amorphous InGaZnO4, O atom (bonded to 2 In and 1 Ga; 2.82 Å from the defect) at an O vacancy holding two H (charge +2; as one H on metal and a hydroxyl; the missing O was bonded to 3 In and 1 Zn; nearest metals In at 1.8 Å, Zn at 2.0 Å, In at 2.4 Å, In at 2.6 Å and Ga at 3.5 Å) by DFT-r2SCAN (remark: not checked against measurements; a learned potential made the glass; includes a lasting rearrangement of the glass; without the cell's charged background, about 0.2 eV higher per unit of positive charge; with the core hole its sign may differ) => initial-state O 1s binding-energy shift (relative to its element's mean in the defect-free film) 0.00 eV, initial-state O 1s binding-energy shift (relative to the same atom without the defect) 0.15 eV